Simulation summary

At the PET-OMat-S (machine-learned potential) level, La<sub>2</sub>Sn<sub>3</sub>SiSb<sub>2</sub> [Fmmm] (remark: doubtful: the cell and its end members may not have kept one structure) shows a mixing enthalpy with respect to P4/mmm LaSn<sub>2</sub>Sb and P4/mmm LaSi<sub>2</sub>Sb of 29.84 meV per atom.